Calculated properties

ruthenium oxide in P4₂/mnm, no. 136 (rutile-type lattice, shear plane (001), shear direction [010], with relaxation of all other stresses) was studied in r²SCAN, where its strain normal to the plane (at 1.4% shear strain) equals 0.0 %, its strain normal to the plane (at 3.5% shear strain) equals 0.0 %, its strain normal to the plane (at 7% shear strain) equals 0.0 %, its strain normal to the plane (at 10.5% shear strain) equals 0.0 %, its strain normal to the plane (at 14% shear strain) equals 0.0 % and its strain normal to the plane (at 17.5% shear strain) equals 0.0 %. niobium metal in Im-3m, no. 229 (sheared along [001] on (110), cell otherwise free to relax) was studied in r²SCAN (remark: the structure may change to another form before the highest stress; past the first instability in r2SCAN), where its strain normal to the plane (at 35% shear strain) equals 6.2 %, its strain normal to the plane (at 38.5% shear strain) equals 8.5 %, its strain normal to the plane (at 40.2% shear strain) equals 9.6 % and its strain normal to the plane (at 42% shear strain) equals 10.8 %.